DFT results

We ran HSE06 on r2SCAN geometries on an O atom (bonded to 1 In and 2 Zn; 3.56 Å from the defect) at interstitial H (charge -1; as a hydroxyl; nearest metals Ga at 2.5 Å, Ga at 2.7 Å, In at 2.7 Å, Ga at 3.3 Å and Zn at 3.3 Å) in InGaZnO₄ in a low-density amorphous state at 5.24 g/cm³ (remark: such values missed their lab check; a learned potential made the glass; metals trap two of the electrons, and in HSE06 such forms are almost never as stable as charge +1; includes a lasting rearrangement of the glass) and found that its ¹⁷O C_Q is 4.11 MHz. We ran transition-state theory on ωB97M(2)//PBE0-D3(BJ) on the gas-phase reaction In(OEt)3 → In(OH)(OEt)2 + C2H4 (remark: not checked against measurements) and found that its log10 of the high-pressure-limit rate constant in s⁻¹ at 200 °C is -14.5, its log10 of the high-pressure-limit rate constant in s⁻¹ at 300 °C is -9.5 and its log10 of the high-pressure-limit rate constant in s⁻¹ at 400 °C is -6.0. When an ordered monolayer of the thiol C10H5F17S (R-SH → RS* + H*, R = 1H,1H,2H,2H-perfluorodecyl, H* on a surface anion) on bare Cu2O(111) is calculated with optB88-vdW on rev-vdW-DF2 geometries (remark: not checked against measurements; a non-stoichiometric surface may be more stable; a small difference, which magnifies errors; at one density or more, includes a rearrangement of the surface), the differential reaction energy per molecule from 1.61 to 2.15 molecules/nm² (negative = favorable) is -3.2 eV and the differential reaction energy per molecule from 2.15 to 3.23 molecules/nm² (negative = favorable) is -2.7 eV. When the reaction 1/2 I2(g) → I(surface) on otherwise bare NiSi(010) slab (Pnma, with b the smallest lattice parameter) carrying 7.1 I adatoms per nm² (simulation cell with a 1.13 nm² cross-section parallel to the surface) is calculated with RPBE//r2SCAN+rVV10 (remark: not checked against measurements; a rebuilt layer, which a real surface needn't reach; the starting surface has a lower form), the mean reaction energy between zero coverage and this coverage is -0.88 eV and the interval-averaged reaction energy (coverage from 3.5/nm² to the current coverage) is -0.77 eV. When the intrinsic stacking fault on (111) in GaSb (space group F-43m) (in a short supercell) is calculated with HSE06 on r2SCAN geometries (remark: the same calculation in r2SCAN missed its lab check on alloys), the fault energy per unit area is 42.1 mJ/m². We ran r2SCAN ΔSCF on r2SCAN+rVV10 geometries on a C atom (in C2H6N; bonded to 3 H and N; one of 2 alike) of the adsorbed product of the step Ti(NMe2)4 → Ti(NMe2)3* + NMe2* on clean W(110) surface (θ = 0.88 nm⁻²) (remark: not checked against measurements; the product may have lower forms) and found that its Fermi-referenced C 1s BE plus the adsorbate-free surface's work function, minus the 1s BE of carbon bonded to 3 H and N in gas-phase TDMAT is -0.63 eV, its initial-state part of the C 1s shift (relative to C bonded to 3 H and N in gaseous Ti(NMe2)4, after adding the adsorbate-free surface's work function) is 1.80 eV and its final-state (screening) part of the C 1s shift (relative to C bonded to 3 H and N in gaseous Ti(NMe2)4, after adding the adsorbate-free surface's work function) is -2.43 eV. We ran HSE06 ΔSCF on r2SCAN geometries on Zr on Si's site in α-quartz SiO2 (space group P3221) (charge 0, atom: Si with 4 O at 1.60 to 1.62 Å, 3.3 Å from the defect) (remark: such values missed their lab check; the frozen core may make Si's shifts 10 to 20% too large) and found that its change in silicon 2p binding energy from its perfect-crystal value is -0.38 eV. When a SrRuO₃/t-BaTiO₃ (P4mm)/SrRuO₃ (001) junction with SrO-terminated electrodes at zero bias (short circuit) (TiO₂-terminated film of 13 cation planes, cubic perovskite SrRuO₃ electrodes coherently strained to the film, sharp interfaces, monodomain) is calculated with HSE06 band edges on the r2SCAN+rVV10 line-up (remark: this method missed its lab check), the n-type Schottky barrier with polarisation pointing away from the interface is 1.41 eV, the electron Schottky barrier height with polarization pointing toward the interface is 0.87 eV, the hole Schottky barrier height with polarization pointing away from the interface is 1.89 eV and the φ_Bp at the interface where P points from the film into the electrode is 2.43 eV. We ran DLPNO-CCSD(T)/CBS//B3LYP-D4 plus ωB97M-V/SMD solvation on the aqueous cleavage of the Si-Si bond of SiH2(OH)-SiH3 (a cluster model of silicon) by F⁻ (3 further explicit waters, etchant at 1 mol/L, associative path) (remark: this method missed its lab check) and found that its free energy of the pre-reaction complex with respect to the isolated reactants at 25 °C is 23.7 kJ mol⁻¹, its Gibbs free energy of the first transition state (Si-F bond formation) relative to the separated reactants at 25 °C is 54.6 kJ mol⁻¹, its Gibbs energy change from the separated reactants to the first intermediate (adduct) at 25 °C is 37.2 kJ mol⁻¹, its free energy of the second transition state (Si–Si bond breaking) with respect to the isolated reactants at 25 °C is 58.2 kJ mol⁻¹, its relative Gibbs energy ΔG of INT2 (bond cleaved, incoming group bound to the central atom, 25 °C, separated reactants as zero) is 47.0 kJ mol⁻¹ and its free energy of the product complex with respect to the isolated reactants at 25 °C is -67.8 kJ mol⁻¹. We ran r2SCAN+rVV10 on one Y atom on free-standing graphene with a divacancy whose 4 rim atoms are each terminated by one H (transition state for permeation through the layer) (remark: the spin state depends on the k-mesh) and found that its Hirshfeld spin population of Y, N↑ − N↓ is 0.04 μ_B and its total spin magnetic moment is 0.99 μ_B. When the reaction B-O + H2O → B-OH + H-O of one molecule with one B-O bond in B-doped silica glass with B/Si = 4/15 (simulated as Si₃₀B₈O₇₂) (one site chosen for a low-lying TS, bond length 1.37 Å, attacked B neighbors: 3 O, leaving O neighbors: 1 B + 1 Si, B–O–Si angle: 124°) is calculated with PBE0-D3(BJ) on r2SCAN+rVV10 geometries (remark: not checked against measurements; the glass is a bond-switching model), the ΔE(free molecule + empty glass → pre-reaction complex) is -0.49 eV. When Si–O bond cleavage in Si(CH₃)₃-OCH₂CH₃ by H2O in the aqueous phase (direct pathway with no adduct intermediate, in pure water, 3 extra water molecules treated explicitly) is calculated with ωB97M-V/C-PCM//B3LYP-D4 (remark: this method missed its lab check), the Gibbs free energy barrier at 25 °C (largest rise from the reactants or any preceding minimum) is 150.7 kJ mol⁻¹ and the log₁₀(k_TST/s⁻¹) per bond (pure H₂O, 25 °C) is -13.6. We ran transition-state theory on optB88-vdW//r2SCAN+rVV10 on the reaction O-H* + MoCl5 → O-MoCl4* + HCl at a full inhibitor layer of acetylacetone (enol) (bound by Hacac + OH* → C5H7O2* + H2O; 3.6 per nm²), less one molecule per cell, on amorphous Al₂O₃ film surface with an areal OH density of 7.2/nm² (at a gas pressure of 10 Pa, in a 1.11 nm² simulation cell) (remark: not checked against measurements; a product has no bond to the surface, and might desorb; a surface atom is drawn up, over an unknown barrier; from a constrained structure, not a true saddle; one patch of a glass that a learned potential made; the slab has a lower form; the top may be a constrained point on the way into the layer; with estimated vibrations) and found that its log10(net TOF / s⁻¹) at 250 °C, without competing reactions is 1.0, its log10(net TOF / s⁻¹) at 400 °C, without competing reactions is 0.2 and its log10(net TOF / s⁻¹) at 550 °C, without competing reactions is -0.2. We ran rev-vdW-DF2 on the reaction Ni(acac)2* → Ni(CH3C(O)CC(CH3)O)(acac)* + H* on Al/Ni-terminated NiAl(110) precovered with 2.4 CH3 per nm² (1.64 nm² cell, acac: acetylacetonate) (remark: this method missed its lab check on clean surfaces' barriers) and found that its intrinsic activation energy of the surface step, from the adsorbed reactant is 1.85 eV and its ΔE_a,app (covered − clean), with gas-phase reference states is 0.04 eV. When the second transition state in the aqueous oxidation of the Ge-Si bond of Ge(SiH3)(OH)2-SiH3 (a cluster model of SiGe) by HO2⁻ (3 further explicit waters, etchant at 1 mol/L, multistep oxidation; at this point: Si-O forms and Ge-O breaks) is calculated with ωB97M-V/SMD//B3LYP-D4, the WBI(Ge–Si_leaving) is 0.92, the q_IAO(central Ge) is 0.83 e and the charge of the departing Si atom in the intrinsic atomic orbital basis is 0.46 e. When N on O's site in amorphous In-Ga-Zn oxide (In:Ga:Zn = 3:1:2) (at an O site originally bonded to In at 2.10 Å, In at 2.18 Å, In at 2.21 Å, In at 2.27 Å) is calculated with HSE06 (remark: a learned potential made the glass; not checked against measurements, and a related check on crystals missed; the RPA puts such levels lower in energy; one site in one model; includes a lasting rearrangement of the glass), the (+/-) charge transition level below the CBM is 0.66 eV.